First-principles data

When Mg on In's site in InAl3As4 [P-43m] (an ordered alloy, with the pure elements as reservoirs) is calculated with rev-vdW-DF2 with HSE06 band edges (remark: not checked against measurements), the midgap formation energy is -0.51 eV and the most stable charge state with the Fermi level at midgap is -1 e.
When vacant Ga site near the interface of pseudomorphic Al0.5Ga0.5N on GaN(0001) (1.6 Å inside GaN from its N-polar (000-1) interface with Al0.5Ga0.5N (interface 2), bonded to 4 N) is calculated with HISS (remark: one site in one model; the defect moves or rebonds away from this site; a broken-symmetry spin state; the same calculation in HSE06 missed its lab check), the effective U for charge state +1 is 0.76 eV.
When the reaction Si3H8* → SiH3SiHSiH3* + H* on Si-terminated CoSi2(111) precovered with 4.0 (Cp) per nm² (1.49 nm² cell) is calculated with harmonic transition-state theory on r²SCAN+rVV10//rev-vdW-DF2 (remark: the same calculation in rev-vdW-DF2 missed its lab check on clean surfaces' barriers; the layer has a lower arrangement that the search missed; the barrier may be too high, as the path starts above the reactants' lowest state), the log10 of the forward rate constant in s⁻¹ at 200 °C is -6.2, the log10 of the forward rate constant in s⁻¹ at 300 °C is -3.2, the log10 of the forward rate constant in s⁻¹ at 400 °C is -1.0 and the log10 of the reactive sticking coefficient at 300 °C, neglecting site blocking by the layer is -14.2.
We ran HSE06 on r²SCAN geometries on ZrO2 [P21/c] (baddeleyite structure, axes a < b < c, β = 99°, in shear on (110) along [001], other stresses relaxed) (remark: on a coarse k-mesh that may miss the band edges) and found that its band gap at the r2SCAN maximum stress is 5.27 eV.
When the reaction Zn-O + H2 → Zn-H + H-O of one molecule with one Zn-O bond in InGaZnO4 (amorphous) (bond with the minimum transition-state energy among those sampled) is calculated with PBE0-D3(BJ) on r²SCAN+rVV10 geometries (remark: barely checked against measurements; a learned potential made the glass; probably about 0.2 eV too low, to judge by coupled cluster on molecules; the search is unsure in glasses with a metal; reducing the cations instead may be far more favourable), the transition-state energy above the molecule's lowest state beside the bond is 1.02 eV.
We ran r2SCAN on a nearest-neighbor Cl_{S}–Ag_{Zn} pair in zinc-blende ZnS (most stable geometry for each charge state) (remark: not checked against measurements) and found that its algebraically smallest eigenvalue of Pij, the elastic dipole tensor, in the 0 charge state (positive if the crystal expands) is 4.8 eV, its intermediate eigenvalue of the elastic dipole tensor in charge state 0 (positive for lattice expansion) is 6.6 eV and its largest eigenvalue of the defect force-dipole tensor at charge 0 (positive when the defect expands the lattice) is 6.6 eV.
When Cu replacing Al at the Σ7 (321) symmetric tilt boundary about [-111] in CsCl-type NiAl (Al substitutional site, 2.8 Å off the boundary plane, 1 solute/0.92 nm²) is calculated with r2SCAN (remark: not checked against measurements), the energy change on moving the solute from a substitutional site in bulk NiAl to the segregation site is -0.04 eV.
When the O atom (of those within 4 Å) whose 1s level changes most at an O vacancy (charge 0) in amorphous indium gallium zinc oxide with an atomic ratio of In:Ga:Zn = 5:1:3 is calculated with r2SCAN (remark: such values missed their lab check; a learned potential made the glass; some sites may ionize in a larger cell; some sites aren't minima in HSE06), the average magnitude of C_Q = e²qQ/h for ¹⁷O across 21 sites is 4.14 MHz, the smallest absolute ¹⁷O quadrupole coupling constant C_Q among 21 sites is 1.86 MHz, the maximum absolute nuclear quadrupole coupling constant C_Q of oxygen-17 among 21 sites is 6.33 MHz, the variability (1 SD) in the magnitude of the ¹⁷O QCC (C_Q) across 21 sites is 1.21 MHz, the mean magnitude of the ¹⁷O quadrupolar coupling constant C_Q over the 6 sites coordinated by 2 In and 1 Ga is 4.88 MHz and the mean magnitude of the ¹⁷O quadrupolar coupling constant C_Q over the 5 sites coordinated by 3 In and 1 Zn is 3.57 MHz.
When Cl2 on hydroxylated m-HfO2 (-111) with 2.3 on-top OH, 2.3 bridging OH and 2.3 co-adsorbed H2O molecules per nm² (undissociated, 0.76 molecules/nm²) is calculated with ωB97M-V//r²SCAN+rVV10 (remark: not checked against measurements), the adsorption energy, negative when adsorption is favourable is -0.46 eV.
We ran harmonic transition-state theory on r²SCAN+rVV10//rev-vdW-DF2 on the splitting of surface-bound cyclo[C(CO)CHCHCHCH] into the adsorbed fragments cyclo[CCHCHCHCH] and CO on iridium (100) (remark: the same calculation in rev-vdW-DF2 missed its lab check on barriers) and found that its log10 of the forward rate constant in s⁻¹ at 200 °C is 6.8, its log10 of the forward rate constant in s⁻¹ at 300 °C is 8.0, its log10 of the forward rate constant in s⁻¹ at 400 °C is 8.9, its log10 of the reverse rate constant in s⁻¹ at 300 °C, per site at unit coverages is 1.4 and its log10 of the probability of reaction per surface impingement from the gas at 300 °C is 0.0.
We ran r2SCAN on a Ga atom (neighbours O at 1.85, 1.89 and 1.93 Å; H at 1.55 Å; nearest metal Ga at 3.06 Å; 1.55 Å from the defect) at interstitial H (charge -1; as H on metal; nearest metals Ga at 1.6 Å, Ga at 2.9 Å, In at 3.4 Å, In at 3.4 Å and Ga at 3.5 Å) in amorphous In-Ga oxide (In:Ga = 1:5) (remark: such values missed their lab check; a learned potential made the glass; usually not the lowest form at this charge; the sign means little, as η is near 1) and found that its ⁷¹Ga quadrupole coupling constant (C_Q) is -21.3 MHz and its EFG tensor asymmetry is 0.96.
We ran DD-RSH-CAM on B_{Sb} in ordered AlSb0.75As0.25 [P-43m] (ordered alloy) and found that its nearest-neighbour B–Al distance, charge state -1 is 2.17 Å, its B displacement from the ideal lattice site, charge state -1 is 0.02 Å, its nearest-neighbour B–Al distance, charge state -2 is 2.10 Å and its B displacement from the ideal lattice site, charge state -2 is 0.02 Å.
We ran r²SCAN+rVV10 on the reaction O-H* + BH3 → O-BH2* + H2 (first ligand exchange) on OH-terminated α-cristobalite SiO2(101) with 4.9 OH nm⁻² as single silanols (cell area 1.63 nm²) and found that its post-reaction HOMO level of the slab relative to E_vac (any gaseous by-product removed) is -7.72 eV, its lowest unoccupied orbital energy of the slab on the vacuum scale after the step, once any gaseous product has left is -1.60 eV and its reaction-induced change in the cell's outward surface dipole, with any gaseous byproduct removed, relative to the surface before the step is -0.03 e Å.
When the alpha-PbO2-type polymorph of TiO2 with 3 phosphorus and 1 lithium co-substituted for titanium in every 16 formula units (most stable arrangement identified, cell fully relaxed at 0 GPa) is calculated with LDA (remark: the same calculation in r2SCAN+rVV10 missed its lab check; the rutile cell can't hold a distortion that may lower it; the α-PbO2-type cell is partly reconstructed; these methods wrongly put other TiO2 phases below rutile; the α-PbO2-type cell's phonons weren't tested), the relative phase energy E − E(rutile) is -35.9 meV per formula unit.
We ran HSE06 on r²SCAN geometries on an O atom (neighbours Ga at 1.79 Å (which has 4 O), In at 2.11 Å (5 O), In at 2.14 Å (6 O); 3.22 Å from the defect) at an O vacancy with one H 2.5 Å away (charge -1; as H on metal; the missing O was bonded to 2 Ga and 1 Zn; the metals nearest to the vacant site are Ga at 1.4 Å, Zn at 1.6 Å, Ga at 2.9 Å, Ga at 3.4 Å and Zn at 3.4 Å) in amorphous indium gallium zinc oxide with an atomic ratio of In:Ga:Zn = 2:3:1 (remark: such values missed their lab check; a learned potential made the glass; metals trap two of the electrons, and in HSE06 such forms are almost never as stable as charge +1) and found that its electric quadrupole coupling constant C_Q of the O-17 nucleus is 4.98 MHz and its EFG tensor asymmetry is 0.75.
When layered hexagonal (held flat) Al0.75Sc0.25N with Si on 6.25% of the cation sites and compensating vacancies on 2.08% of the cation sites (clamped to the wurtzite phase's (0001) plane at 0% biaxial strain, one quasi-random Al32Sc12Si3N48 cell) is calculated with r2SCAN (remark: not checked against measurements), the energy relative to the wurtzite film is 292.8 meV per formula unit.
We ran rev-vdW-DF2 on an ordered monolayer of the alcohol C8H18O (R-OH → RO* + H*, R = octyl, H* on a surface anion) on pristine (010) surface of β-Ga2O3 (Γ = 1.46 molecules nm⁻², 1/cell) (remark: not checked against measurements; the uncoated surface has a lower, rebuilt form; includes a rearrangement of the surface) and found that its reaction energy per molecule relative to the uncoated surface and gas-phase molecules (negative = favorable) is -3.10 eV and its SAM formation energy per area vs the unfunctionalized surface and gas-phase precursor (favorable when negative) is -4.5 eV/nm².
When a nearest-neighbor H_{i}–V_{Ge} pair in α-germanium (at the measured lattice, charge 0, spin 1/2, about Cs symmetry, nucleus: H with 1 Ge at 1.54 Å, part of the defect, 2.75 Å from the atom with the most spin) is calculated with DD-PBE0 on HSE06 geometries (remark: probably depends on the cell's size; sensitive to the k-mesh), the spin density integrated over the atom's Voronoi cell is 0.027 electrons.
We ran LAK on r²SCAN geometries on an O atom (bonded to 1 Ga and 3 Zn at 1.84 to 2.10 Å) in gallium zinc oxide (amorphous, 2 Ga per 1 Zn) (defect-free, melt-quenched sample 6) (remark: such values missed their lab check; a learned potential made the glass) and found that its electric quadrupole coupling constant C_Q of the O-17 nucleus is -2.47 MHz.
We ran HSE06 ΔSCF on r²SCAN+rVV10 geometries on an O atom (in C2H5O; bonded to C, and to Al of the surface; accepting an H bond from O) of reacted EtOH (split into C2H5O (on Al) and H (on O)) on bare a-Al2O3 (coverage = 0.90/nm2) (remark: not checked against measurements; one small patch, and a learned potential made the glass; other products may be lower) and found that its O 1s core-level shift relative to O bonded to H and C in gaseous EtOH is -1.75 eV.
We ran LAK on r²SCAN geometries on InAlP2 (P-4m2) with 6.25% Te substitution for P (1.4×10²¹ cm⁻³) (long-range-ordered alloy, regularly spaced neutral dopants, constrained to the pristine r2SCAN cell, no SO coupling) (remark: not checked against measurements) and found that its calculated Eg (undoped host) is 2.322 eV.
We ran RPBE//r²SCAN+rVV10 on the ligand transfer F* + MoO2Cl2 → Cl* + MoO2FCl, which hands Cl to a top Zn atom (originally bonded to 4 F and 1 O) on fluorinated w-ZnO(10-10) (11.9 F/nm²) (1.34 nm² supercell) (remark: not checked against measurements; the surface is metastable, as it has a lower form) and found that its energy of the most stable bound state found, relative to the separated reactants is 0.11 eV.
We ran rev-vdW-DF2 on N(ads) on the Rh (100) facet (least tightly bound of 3 adsorbed N per cell (5.2 per nm²), on its energetically most favorable site, with the others kept on the surface) and found that its N vib. freq. (fixed host, min. of 3 modes) is 362 cm-1, its N vibrational frequency (second highest of three modes, frozen lattice) is 369 cm-1 and its ν_max(N) (highest of 3 modes, fixed host) is 374 cm-1.
We ran r²SCAN+rVV10 on the reaction SiH3* → SiH2* + H* (decomposition of an adsorbed fragment; the group's H moves to a surface C atom that is bonded to its site) at two bonded surface atoms (C-SiH3 and bare C) on otherwise H-terminated diamond(110) (cell area 1.07 nm²) (remark: the reference surface relaxed to a lower form; charges from the smooth valence density) and found that its QTAIM charge on the reacting C atom at the transition state is -0.07 e, its QTAIM charge on the reacting Si atom at the transition state is 2.23 e and its QTAIM charge on the reacting H atom at the transition state is -0.33 e.
We ran r²SCAN on r²SCAN+rVV10 geometries on the adsorbed product of the step O-H* + AlMe3 → O-AlMe2* + CH4 on GaN(0001) surface with 3/4 of the topmost Ga atoms terminated by OH and the remaining 1/4 by H2O (coverage = 0.95/nm2) (remark: the slab has an unscreened polarization field; the surface is metastable, as it has a lower form; the product may have lower forms) and found that its change in the vacuum energy level from the adsorbate-free to the adsorbate-covered surface is 0.34 eV.
When the Si–C cleavage reaction Si(OH)2F–CH3 + 2 HF in water (cluster model of low-k OSG) (3 additional explicit water molecules, 1 M preassociated etchant, alternative associative pathway, not the lowest path found) is calculated with DLPNO-CCSD(T)/CBS//B3LYP-D4 plus ωB97M-V/SMD solvation (remark: this method missed its lab check), the largest free energy barrier at 25 °C measured from the reactants or any preceding minimum is 162.6 kJ mol⁻¹.
We ran r²SCAN+rVV10 on r²SCAN geometries on Ge_i in amorphous Si4O5N2 (in charge state +2, EF = (E_VBM + E_CBM)/2, averaged over the most favourable site per cell) (remark: not checked against measurements; a learned potential made the glass) and found that its solution energy relative to bulk Ge is 2.56 eV and its solution energy relative to an isolated Ge atom is -1.49 eV.
When Cl_i at the 71° mixed 1/2⟨111⟩ dislocation in tantalum [Im-3m] (dislocation with b = 1/2⟨111⟩ lying along ⟨111⟩ in the (110) slip plane, defect–image distance 8.5 Å along the line) is calculated with PBEsol (remark: the same calculation in r2SCAN missed its lab check), the defect–dislocation interaction energy, with attraction counted as positive is 1.50 eV.
We ran transition-state theory on r²SCAN+rVV10 on the ligand transfer F* + SiCl3(CH3) → Cl* + SiFCl2(CH3), which hands Cl to a top Zn atom (originally bonded to 5 F) on (110) ZnF2 (1.65 nm² supercell) (remark: this method missed its lab check on barriers) and found that its log10 of the rate per vacant site in s⁻¹ for barrier crossing from the gas phase, 1 Torr and 150 °C is 2.2, its log10 of the rate per vacant site in s⁻¹ for barrier crossing from the gas phase, 1 Torr and 250 °C is 1.9, its log10 of the rate per vacant site in s⁻¹ for barrier crossing from the gas phase, 1 Torr and 350 °C is 1.6, its base-10 logarithm of the forward rate constant in s⁻¹ at 150 °C, with the adsorbed state as the initial state is 2.3, its base-10 logarithm of the forward rate constant in s⁻¹ at 250 °C, with the adsorbed state as the initial state is 4.1 and its base-10 logarithm of the forward rate constant in s⁻¹ at 350 °C, with the adsorbed state as the initial state is 5.4.
When a single Mg adatom at a B step (with a triangular microfacet) of Mg(0001) is calculated with RPBE (remark: the same calculation in r2SCAN+rVV10 missed its lab check on barriers), the upper-terrace diffusion barrier (hopping) is 0.013 eV, the diffusion barrier for hopping along the lower step edge is 0.147 eV, the interlayer hopping barrier Ea, upper step edge → lower terrace is 0.059 eV, the ES barrier for descent by hopping, E_saddle(step) − E_saddle(terrace) is 0.046 eV, the downhill exchange barrier at the step, from the upper edge is 0.009 eV and the ESB for descent by exchange (descent transition state relative to terrace transition state) is -0.004 eV.
When a Ge vacancy near the interface of SiO2 on Si0.75Ge0.25(110) strained to Si (2.8 Å into the Si0.75Ge0.25 from interface 1, at a site bonded to 4 Si) is calculated with HSE06 (remark: one site in one model; shallow levels aren't counted; the defect moves or rebonds away from this site; includes a wider rearrangement of the stack; its rebonding leaves an atom further out short of a bond), the stable charge state at the VBM of Si0.75Ge0.25 is 0.00 e and the q(EF = E_CBM), Si0.75Ge0.25 is -3 e.
When Sn_{C} in 3C-silicon carbide (q = +2, 2S = 2, no scattering by free electrons or holes) is calculated with r²SCAN + T-matrix and Boltzmann transport (remark: this method missed its lab check on dopants that give free carriers; the defect's scattering is probably a little low; leaves out scattering by the defect's spin or reorientation; may not be converged in the phonon mesh; rough, as its electronic state depends on the k-points), the 300 K lattice thermal conductivity at a defect density of 1E17 cm-3 is 500 W/mK, the lattice component of the thermal conductivity at 300 K with 1 × 10¹⁸ defects per cm³ is 466 W/mK, the lattice thermal conductivity at 300 K for a defect concentration of 1 × 10¹⁹ cm⁻³ is 340 W/mK and the lattice thermal conductivity at 300 K for a defect concentration of 1 × 10²⁰ cm⁻³ is 151 W/mK.